Calculated properties

Compound & Symmetry & Method & Result \\
\hline
BaAg$_{2}$SiTe$_{2}$S$_{2}$ & C2, #5 & r2SCAN+rVV10 & stiffness coefficient c$_{11}$ 67.2 GPa; stiffness coefficient c$_{12}$ 27.7 GPa; stiffness coefficient c$_{13}$ 33.0 GPa; stiffness coefficient c$_{22}$ 45.9 GPa; stiffness coefficient c$_{23}$ 38.2 GPa; stiffness coefficient c$_{33}$ 66.5 GPa \\
Zr$_{4}$CSe$_{5}$ & C2/m, #12 & r²SCAN & stiffness coefficient c$_{11}$ 143 GPa; stiffness coefficient c$_{12}$ 24.1 GPa; stiffness coefficient c$_{13}$ 23.9 GPa; stiffness coefficient c$_{22}$ 174 GPa; stiffness coefficient c$_{23}$ 42.2 GPa; stiffness coefficient c$_{33}$ 129 GPa \\
Hf$_{2}$CoSb & P2$_{1}$/m, #11 & r²SCAN & stiffness coefficient c$_{44}$ 95.8 GPa; stiffness coefficient c$_{55}$ 65.2 GPa; stiffness coefficient c$_{66}$ 82.8 GPa; stiffness coefficient c$_{15}$ -25.0 GPa; stiffness coefficient c$_{25}$ 0.7 GPa; stiffness coefficient c$_{35}$ -10.6 GPa \\
MgAl$_{2}$VO$_{6}$ & P1, #1 & r2SCAN+U & stiffness coefficient c$_{44}$ 110 GPa; stiffness coefficient c$_{55}$ 105 GPa; stiffness coefficient c$_{66}$ 128 GPa; stiffness coefficient c$_{14}$ -18.8 GPa; stiffness coefficient c$_{15}$ 3.5 GPa; stiffness coefficient c$_{16}$ 1.4 GPa \\